Simulation summary

When BaAu2InSn (space group I-4m2) is calculated with PBEsol, the incompressibility is 67 GPa.

We ran PBEsol on La4PAsBiSb (space group No. 10) and found that its incompressibility is 64 GPa.

We ran rVV10 on YHBr2 (space group No. 194) and found that its incompressibility is 31 GPa.

When MgLu2IrO6 (space group R-3) is calculated with SevenNet-l3i5 (machine-learned potential), the incompressibility is 113 GPa.